Computed values

We ran r²SCAN+rVV10 on a polar o-phase (Pca21) Hf₀.₅Zr₀.₅O₂ (101) film with 8 layers of metal ions and vacuum on both sides (polar axis c, Hf and Zr in alternate planes, at +3% biaxial strain, with 1 × (OH⁻ added on the positive face and H⁺ added on the negative face) per 39 Å² cell) (remark: not checked against measurements) and found that its polar displacement at the film centre normalised to bulk, projected on the bulk polarisation direction is 114 %, its in-plane polar displacement of cations relative to anions at the film centre (magnitude) is 0.188 angstrom and its relative cation–anion displacement at the centre of the film (positive for cations shifted towards the positive surface) is 0.197 angstrom.